DFT results

formula	symmetry	system	theory	remark	electron affinity χ [eV]
Hf2S3Te	Pm	sheet, 2 layers	r2SCAN+rVV10	doubtful	5.0
Hg1 S1 Se1 Zn1	Pm	(010) surface plane, 10.1 Å thick film	HSE06	-	4.2
BaMgF4 (barium magnesium fluoride)	Cmcm	(010) surface plane, 7.2 Å thick film	HSE06	-	1.1
ordered PbS0.75Se0.25	Pmmn	(100) surface plane, 10.5 Å thick film	HSE06	-	4.1
PbSnO3	R-3c	(11-20) surface, 11.6 Å film	PBEsol	-	4.5
Au1 Ga1 Se2	Pna21	(010) surface plane, 4.3 Å thick film	LDA	-	4.3
Cl6 In1 Rb1 Sn1	P312	(11-20) surface plane, 14.1 Å thick film	HISS	-	3.1
Fr1 Lu1 Se2	-	(11-20) film, ca. 8 Å thick, in the ordered crystal's own setting, outermost Fr sites occupied by Rb	BEEF-vdW	-	2.7